Computed values

optB86b-vdW on r2SCAN geometries gives solute Cd atoms in ZrB2 in P6/mmm (rich limits set by the pure elements or spontaneous vacancies, ignoring other compounds) (remark: not checked against measurements; may not be converged with the cell's size; this route is in doubt) an equilibrium Ea for interstitial diffusion from the ground-state site, Zr-rich of 10.68 eV and an equilibrium Ea for interstitial diffusion from the ground-state site, B-rich of 12.96 eV.